Simulation summary

rev-vdW-DF2 run on SiH2Cl2 adsorbed on Si-terminated tetragonal WSi2(112) precovered with 4.0 N(CH3)2 per nm², 1.24 nm² cell finished: length of the Cl–Si bond in the adsorbed state = 2.06 angstrom, length of the Si–H bond in the adsorbed state = 1.48 angstrom